According to r2SCAN+rVV10//rev-vdW-DF2, the reaction cyclo[CH2CH2CH2CH2CH2CH]* → cyclo[CH2CH2CH2CH2CHCH]* + H* on Ni(111) (remark: the same calculation in rev-vdW-DF2 missed its lab check) has a forward activation barrier from the adsorbed reactant of 0.32 eV.

According to RPBE//rev-vdW-DF2, the splitting of surface-bound Mo(NH<sub>2</sub>)Cl into surface-bound Mo(NH<sub>2</sub>) and one chlorine adatom on the (001) face of beta-Mo<sub>2</sub>N terminated by molybdenum and nitrogen (remark: the program warned about an electronic state; the top lies below the separated reactants or products) has a forward activation barrier from the adsorbed reactant of 0.83 eV.

According to rev-vdW-DF2, CHCC* → CCC* + H* on the Si-terminated NbSi<sub>2</sub>(10-12) surface (remark: this method missed its lab check; the surface itself rearranges) has a forward activation barrier from the adsorbed reactant of 1.14 eV.

According to RPBE//rev-vdW-DF2, *MoOCl<sub>3</sub> → *MoOCl<sub>2</sub> + *Cl on t-MoSi<sub>2</sub>(112) (tetragonal phase, Si-terminated) (remark: it probably has a faster way to split; the top lies below the separated reactants or products) has a forward activation barrier from the adsorbed reactant of -0.02 eV and an E<sub>TS</sub> relative to the gas-phase reactant of -1.44 eV.

At the RPBE//rev-vdW-DF2 level, the reaction CH3C(CH)OH* → CH3C(CH)O* + H* on Mo(110) shows a forward activation barrier from the adsorbed reactant of 0.49 eV.

At the RPBE//rev-vdW-DF2 level, the dissociation of adsorbed CH<sub>3</sub>NH into adsorbed CH<sub>3</sub>N and H on Ru(10-15) shows a forward activation barrier from the adsorbed reactant of 1.13 eV.

At the r2SCAN+rVV10//rev-vdW-DF2 level, the dissociation of adsorbed CCCH<sub>2</sub>CH(O)O into adsorbed CCCH<sub>2</sub>CHO and O on W(110) (remark: the same calculation in rev-vdW-DF2 missed its lab check) shows a forward activation barrier from the adsorbed reactant of 0.59 eV.

According to RPBE//rev-vdW-DF2, the reaction Ir(CH2CHCHCH2)(Cp)* → Ir(Cp)* + CH2CHCHCH2* on Ir(111) (remark: only an estimate, as no saddle converged; the reactant is unbound in this method, so this means little) has a forward activation barrier from the adsorbed reactant of 1.10 eV.